crystal	symmetry	theory	volume [A^3/atom]
tetragonal Ca₂Sc₂Sb₂P	I4/mmm, no. 139	PBEsol	26.5